Computed values

Ir2Se2IBr (Pmc21, no. 26)
functional: r2SCAN
theoretical density: 8.17 g/cm3
energy relative to competing phases: 70 meV per atom
E_coh per atom: 3.93 eV per atom

Li2Pd5F12 (Immm, no. 71)
functional: r2SCAN
formation energy per atom: -1.7 eV per atom

LuCuP2Se6 (P-31c, no. 163)
functional: r2SCAN+rVV10
volume per atom: 24 Å³ per atom

NiPuCl6 (R-3, no. 148)
functional: r2SCAN+U
net magnetic moment μ: 0.2 μB/atom

Pb2BiSbO6 (R-3, no. 148)
functional: r2SCAN
net magnetic moment μ: 0.0 μB/atom

KPtSi3 (I4mm, no. 107)
functional: r2SCAN
theoretical density: 5.69 g/cm3
E_coh per atom: 4.38 eV per atom
density of states at the Fermi level: 0.412 per eV per atom

TiTeI (P63mc, no. 186)
functional: r2SCAN+rVV10
calculated min. direct gap: 0.50 eV

La2Al3I15 (R32, no. 155)
functional: HSE06
calculated min. direct gap: 3.73 eV

NaNi2TeO6 (P1, no. 1)
functional: r2SCAN+rVV10
formation energy per atom: -1.3 eV per atom

Ca3SbN (Pm-3m, no. 221)
functional: AFQMC on cohesion (with the RPA's size correction)
AFQMC cohesive energy: 3.81 eV per atom
relative correlation contribution to the cohesive energy: 43 %

Y2Sn5 (Pmmn)
functional: r2SCAN
theoretical density: 6.90 g/cm3
energy relative to competing phases: -1 meV per atom
E_coh per atom: 4.05 eV per atom
density of states at the Fermi level: 0.38 per eV per atom

Fe2GeO5 (P-1, no. 2)
functional: r2SCAN
theoretical density: 4.98 g/cm3
energy relative to competing phases: 54 meV per atom
E_coh per atom: 5.11 eV per atom

Ag2GaBS4 (I-4)
functional: PBE
volume per atom: 19 Å³ per atom

CsSnBr3 (cesium tin bromide) (R3c, no. 161)
functional: r2SCAN
theoretical density: 4.06 g/cm3
energy relative to competing phases: -7 meV per atom
E_coh per atom: 2.95 eV per atom

Sr2BiFeO6 (C2/m, no. 12)
functional: r2SCAN+U
theoretical density: 6.72 g/cm3
energy relative to competing phases: -13 meV per atom

Ba2ZnSb2 (Ibam)
functional: r2SCAN+rVV10
net magnetic moment μ: 0.0 μB/atom